formula & symmetry & functional & average nearest-neighbor distance around Na (CN = 10) [Å] & average nearest-neighbor distance around Li (CN = 10) [Å] \\
\hline
Na3Li3ZnGa2 & Cm & PBEsol & 3.181 & 3.133 \\